Calculated properties

compound, case, theory, remark, result
α-GaN, "pair made of a substitutional Mn impurity at the Ga site and a substitutional In impurity at the Ga site, charge +2, spin 1, about C1 symmetry, nucleus: Mn with 4 N at 1.78 to 1.82 Å, part of the defect and with the most spin", HSE06, not checked against measurements, quadrupole coupling eQVzz/h of ⁵⁵Mn -9.89 MHz; field-gradient asymmetry η 0.34
cubic diamond (C), "substitutional Mn, charge +1, spin 1, about C3v symmetry, nucleus: Mn with 12 C at 1.77 to 2.56 Å, part of the defect and with the most spin", r2SCAN on HSE06 geometries, not checked against measurements, quadrupole coupling eQVzz/h of ⁵⁵Mn 1.11 MHz